Computed values

Calculations on BaCuFeCmO5 (space group P4mm) with r²SCAN+U yield a valence-band hole effective mass within the ab plane of 1.7 m₀ and a hole effective mass along the c axis of 24 m₀.

Calculations on Li2NiP2S6 (space group P312) with r²SCAN yield a valence-band hole effective mass within the ab plane of 0.88 m₀.

With r²SCAN, we obtain for Cs3K2HgF9 (space group P-3m1) a valence-band hole effective mass within the ab plane of 9.0 m₀ and a hole effective mass along the c axis of 23 m₀.

With r²SCAN+rVV10, we obtain for Rb2TeBr4F2 (space group C2/m) a m*h,b of 0.58 m₀ and a hole eff. mass (3° from c) of 24 m₀.

Calculations on Rb2SmYTe4 (space group P2/m) with r²SCAN+rVV10 yield a m*h,b of 0.38 m₀, a m*h,a of 0.39 m₀ and a hole effective mass mh* normal to the (001) plane of 2.5 m₀.

Calculations on Bi4PdO7 (space group C2/m) with r²SCAN yield a m*h,b of 1.1 m₀, a hole eff. mass (10° from c) of 3.1 m₀ and a hole effective mass at 10 degrees from the direction perpendicular to the bc plane of 7.5 m₀.

With r²SCAN+rVV10, we obtain for CrPS3 (space group Pnma) a m*h,b of 1.3 m₀, a hole effective mass along the c axis of 1.8 m₀ and a m*h,a of 2.2 m₀.

With r²SCAN+rVV10, we obtain for CsLi2(NH2)3 (space group Cmcm) a hole effective mass along the c axis of 0.66 m₀, a m*h,b of 4.9 m₀ and a m*h,a of 5.6 m₀.

Calculations on TlPb8O4Br9 (space group P4/n) with r²SCAN+rVV10 yield a valence-band hole effective mass within the ab plane of 4.2 m₀ and a hole effective mass along the c axis of 2.8 m₀.

With r²SCAN+rVV10, we obtain for C13H10N4O (space group P-1) a hole effective mass at 8 degrees from the direction perpendicular to the bc plane of 39 m₀ and a mh* (17° from b*) of 47 m₀.

With r²SCAN, we obtain for La2Mn2O3Se2 (space group I4/mmm) a valence-band hole effective mass within the ab plane of 1.6 m₀.

With r²SCAN+rVV10, we obtain for CdSnGe2Cl8 (space group P-1) a mh* at 9° from [011] of 1.5 m₀, a mh* at 19° from [01−1] of 1.7 m₀ and a hole effective mass mh* at 12° from [100] of 2.9 m₀.